DFT results

the gas-phase dissociation mmp⁻ → CH3OCH2C(O)CH3 + CH3⁻, parent molecule: 1-methoxy-2-methyl-2-propoxyl radical by ωB97M-V//ωB97X-D3(BJ) (remark: not checked against measurements) -> energy of dissociation at 0 K 2.11 eV
gas-phase dissociation AlH(iPr)⁻ → AlH + iPr⁻ by ωB97M-V//ωB97X-D3(BJ) (remark: not checked against measurements) -> energy of dissociation at 0 K 2.76 eV
gas-phase dissociation IrCp(OH2)⁺ → Ir(OH2) + Cp⁺ by ωB97M-V//ωB97X-D3(BJ) (remark: not checked against measurements; includes a large, rough spin-orbit shift; a ground state's spin is unsure) -> energy of dissociation at 0 K 6.07 eV
breakup of free Ir(CO)(PF3)⁺ into the PF3⁺ fragment ion and its neutral partner Ir(CO) by ωB97M-V//ωB97X-D3(BJ) (remark: not checked against measurements; includes a large, rough spin-orbit shift) -> energy of dissociation at 0 K 5.06 eV
the gas-phase dissociation Ni(vtms)(CO)2⁺ → Ni(CO)2⁺ + SiMe3(vinyl), vtms: vinyltrimethylsilane by ωB97M-V//ωB97X-D3(BJ) (remark: not checked against measurements; far from the other functionals; the double hybrid and the other functionals disagree) -> energy of dissociation at 0 K 1.62 eV
reaction Se(SiH3)⁺(g) → Se⁺(g) + SiH3(g) by ωB97M-V//ωB97X-D3(BJ) (remark: not checked against measurements) -> energy of dissociation at 0 K 3.81 eV
the gas-phase dissociation InCl2(NMe2)⁻ → InCl(NMe2) + Cl⁻ by ωB97M-V//ωB97X-D3(BJ) (remark: not checked against measurements) -> energy of dissociation at 0 K 1.97 eV
the gas-phase dissociation Sb(SiMe3)2⁺ → Sb(SiMe3) + SiMe3⁺ by ωB97M-V//ωB97X-D3(BJ) (remark: not checked against measurements; a ground state's spin is unsure) -> energy of dissociation at 0 K 1.53 eV